* BaMgSnSe4 (P4/nbm): r²SCAN density 4.441 g/cm³, mean distance to the nearest neighbour 2.681 Å, lattice constant a 8.148 Å, lattice constant c 6.716 Å, mean distance from the Sn site to its 4 nearest neighbours 2.544 Å
* Mo2RuNi (Pmmm): r²SCAN density 10.58 g/cm³, mean distance to the nearest neighbour 2.655 Å, lattice constant a 2.735 Å, lattice constant b 3.786 Å, lattice constant c 5.328 Å, shortest distance from Ru to another atom 2.664 Å
* zinc-blende CuO, ε_[110] = -2.4%, uniaxial: r²SCAN density 5.963 g/cm³, mean distance to the nearest neighbour 1.931 Å, shortest distance from Cu to its first shell of neighbours 1.931 Å, longest distance from Cu to its first shell of neighbours 1.932 Å, mean transverse strain 1.050 % [expt.: unstrained CuO (monoclinic, C2/c): density = 6.4 g/cm³ (298 K)]
* Hf2Ta3Pt (R-3m): r²SCAN density 15.86 g/cm³, mean distance to the nearest neighbour 2.874 Å, lattice constant a 5.429 Å, lattice constant c 13.47 Å, mean distance from the Ta site to its 6 nearest neighbours 2.722 Å
* SnPb3S2Se2 (Cm): r²SCAN density 7.217 g/cm³, mean distance to the nearest neighbour 2.890 Å, lattice constant a 14.19 Å, lattice constant b 4.267 Å, lattice constant c 7.417 Å, β of the conventional cell 99.61 °
* BaO (F-43m): r²SCAN density 4.902 g/cm³, mean distance to the nearest neighbour 2.565 Å, lattice constant a 5.923 Å, shortest distance from Ba to another atom 2.565 Å [expt.: BaO (Fm-3m): density = 5.992 g/cm³]
* AlPbO3 (P-31m): r²SCAN density 6.276 g/cm³, mean distance to the nearest neighbour 1.935 Å, lattice constant a 5.058 Å, lattice constant c 6.739 Å, mean distance from the Pb site to its 3 nearest neighbours 2.086 Å
* CaTl2Br4 (C2/m): GGA-PBEsol density 5.485 g/cm³, mean distance to the nearest neighbour 2.969 Å, lattice constant a 13.95 Å, lattice constant b 4.208 Å, lattice constant c 9.033 Å, β of the conventional cell 118.7 °
* Zr2Si2SeS (P4mm): r²SCAN density 5.340 g/cm³, mean distance to the nearest neighbour 2.641 Å, mean distance from S to its 5 nearest neighbours 2.809 Å, mean distance from Se to its 5 nearest neighbours 2.830 Å
* V8Ir (I4/mmm): r²SCAN density 8.361 g/cm³, mean distance to the nearest neighbour 2.558 Å, lattice constant a 8.957 Å, lattice constant c 2.969 Å, mean distance from the Ir site to its 14 nearest neighbours 2.768 Å
* Co3MoN4 (Pmn2_1): r²SCAN density 6.900 g/cm³, mean distance to the nearest neighbour 1.843 Å, lattice constant a 6.026 Å, lattice constant b 5.154 Å, lattice constant c 5.095 Å, mean distance from the Co site to its 4 nearest neighbours 1.857 Å
* Ta4MoW5 (P4/mmm): r²SCAN density 17.43 g/cm³, mean distance to the nearest neighbour 2.772 Å, lattice constant a 3.209 Å, lattice constant c 16.09 Å, mean distance from the Mo site to its 8 nearest neighbours 2.747 Å
* BeHgCdTe3 (Imm2): HSE density 6.380 g/cm³, mean distance to the nearest neighbour 2.665 Å, lattice constant a 4.361 Å, lattice constant b 4.374 Å, lattice constant c 19.23 Å, mean distance from the Cd site to its 4 nearest neighbours 2.811 Å
* TaNbAgCl12 (P1): r²SCAN+D3(BJ) density 3.538 g/cm³, mean distance to the nearest neighbour 2.360 Å, lattice constant a 6.231 Å, lattice constant b 6.551 Å, lattice constant c 10.72 Å, mean distance from Ta to its 6 nearest neighbours 2.366 Å
* BaCoIn3 (Pm-3m): r²SCAN density 7.032 g/cm³, mean distance to the nearest neighbour 2.726 Å, lattice constant a 5.036 Å, mean distance from the Co site to its 6 nearest neighbours 2.518 Å
* Hg3Zn2Se5 (Imm2): r²SCAN density 7.045 g/cm³, mean distance to the nearest neighbour 2.522 Å, lattice constant a 4.195 Å, lattice constant b 21.05 Å, lattice constant c 6.020 Å, mean distance from the Se site to its 4 nearest neighbours 2.588 Å
* Ag2TiS3 (Cc): HSE density 4.325 g/cm³, mean distance to the nearest neighbour 2.342 Å, lattice constant a 6.813 Å, lattice constant b 12.27 Å, lattice constant c 6.927 Å, β of the conventional cell 107.3 °
* Mn4Pd3Cu (P4/mmm): r²SCAN (remark: not the ground state) density 8.555 g/cm³, mean distance to the nearest neighbour 2.660 Å, lattice constant a 2.998 Å, lattice constant c 13.01 Å, mean distance from the Cu site to its 8 nearest neighbours 2.604 Å
* SrAg2S2 (I4/mmm): HSE density 5.671 g/cm³, mean distance to the nearest neighbour 2.795 Å, lattice constant a 3.979 Å, lattice constant c 13.59 Å, mean distance from the S site to its 4 nearest neighbours 2.686 Å
* SrPtGa2 (R-3m): r²SCAN density 7.876 g/cm³, mean distance to the nearest neighbour 2.745 Å, lattice constant a 4.311 Å, lattice constant c 16.59 Å, mean distance from the Ga site to its 6 nearest neighbours 2.678 Å
* RuAl3 (P4_2/mnm): r²SCAN density 4.378 g/cm³, mean distance to the nearest neighbour 2.443 Å, lattice constant a 6.493 Å, lattice constant c 6.551 Å, mean distance from Al to its 2 nearest neighbours 2.479 Å
* In3AlSbP3 (Pmm2): r²SCAN density 4.592 g/cm³, mean distance to the nearest neighbour 2.501 Å, lattice constant a 4.229 Å, lattice constant b 8.383 Å, lattice constant c 5.978 Å, mean distance from the Sb site to its 4 nearest neighbours 2.705 Å
* Sn4As7N (R3): r²SCAN density 6.214 g/cm³, mean distance to the nearest neighbour 2.335 Å, lattice constant a 9.084 Å, lattice constant c 11.37 Å, mean distance from the Sn site to its first shell of neighbours 2.621 Å
* Mg2CdSc6Ga3 (Cmmm): r²SCAN density 4.329 g/cm³, mean distance to the nearest neighbour 2.943 Å, lattice constant a 4.854 Å, lattice constant b 14.56 Å, lattice constant c 6.945 Å, mean distance from the Ga site to its 8 nearest neighbours 2.914 Å
* LuCdPO (R-3m): r²SCAN density 7.854 g/cm³, mean distance to the nearest neighbour 2.327 Å, lattice constant a 3.982 Å, lattice constant c 30.89 Å, mean distance from the Cd site to its 7 nearest neighbours 2.778 Å
* ZnCdO2 (P-4m2): r²SCAN density 6.224 g/cm³, mean distance to the nearest neighbour 2.040 Å, mean distance from Zn to its 4 nearest neighbours 1.989 Å, mean distance from Cd to its 4 nearest neighbours 2.196 Å
* TaTiCo4Al4 (Cmmm): r²SCAN density 7.090 g/cm³, mean distance to the nearest neighbour 2.515 Å, lattice constant a 4.024 Å, lattice constant b 16.56 Å, lattice constant c 4.025 Å, mean distance from Ti to its 12 nearest neighbours 2.841 Å
* In3Al2P4Bi (R3m): r²SCAN density 4.708 g/cm³, mean distance to the nearest neighbour 2.514 Å, lattice constant a 4.175 Å, lattice constant c 51.26 Å, mean distance from the Bi site to its 4 nearest neighbours 2.665 Å
* PtSeS (P3m1): r²SCAN+D3(BJ) density 8.615 g/cm³, mean distance to the nearest neighbour 2.441 Å, mean distance from S to its 3 nearest neighbours 2.420 Å, mean distance from Se to its 3 nearest neighbours 2.483 Å
* Fe3GaSi2 (P6/mmm): r²SCAN density 6.021 g/cm³, mean distance to the nearest neighbour 2.409 Å, lattice constant a 4.915 Å, lattice constant c 3.868 Å, mean distance from the Si site to its 9 nearest neighbours 2.545 Å
* NiPtAl2 (Fm-3m): r²SCAN density 9.707 g/cm³, mean distance to the nearest neighbour 2.576 Å, lattice constant a 5.949 Å, mean distance from the Pt site to its 8 nearest neighbours 2.576 Å
* SnSe2 (R3m): r²SCAN+D3(BJ) density 6.129 g/cm³, mean distance to the nearest neighbour 2.770 Å, lattice constant a 3.783 Å, lattice constant c 18.14 Å, mean distance from the Sn site to its 6 nearest neighbours 2.771 Å [expt.: SnSe2 (trigonal, P-3m1): density = 6.01 g/cm³]